Computed values

r2SCAN predicts that Fe diffusing by the vacancy mechanism in Al₂Pt in Fm-3m (Al-site substitutional–vacancy pair, vacancy also on the Al site) has a q_Bader(Fe) at the transition state of 0.61 e, a transition-state iron magnetic moment of 3.14 μB, a relaxation volume ΔV_rel at the transition state of -4.9 Å^3, a closest Fe-Pt contact in the saddle-point configuration of 2.52 Å and a closest Fe-Al contact in the saddle-point configuration of 2.83 Å.
r2SCAN predicts that Fe diffusing by the vacancy mechanism in AlNTi₂ in P6₃/mmc (Al-site substitutional–vacancy pair, vacancy also on the Al site) has a net atomic charge of Fe from Bader analysis, lowest-energy state of -1.05 e, a Fe magnetic moment in the lowest-energy configuration of 2.84 μB, a relaxation volume in the lowest-energy state of -1.3 Å^3, a shortest Fe-Ti distance in the lowest-energy state of 2.81 Å and a shortest Fe-Al distance in the lowest-energy state of 2.92 Å.
r2SCAN gives amorphous InGaZnO₄ with one added Fe atom (total charge +3, sample mean over the set of cells) (remark: a learned potential made the glass) a Fe Bader charge, initial configuration of migration of 1.79 e, an initial-state total magnetic moment for migration of 5 μB, a shortest interatomic distance to Fe in the initial state of migration of 1.89 Å and a distortion energy of the amorphous matrix in the initial state of migration of 4.67 eV.
r2SCAN predicts that Fe on Ta's site in Ta4N5 in I4/m has a partial charge on iron from Bader analysis of 1.26 e, a Fe site moment, m(Fe) of 3.38 μB, a defect relaxation volume of -0.8 Å^3 and a d_min(Fe-N) of 2.02 Å.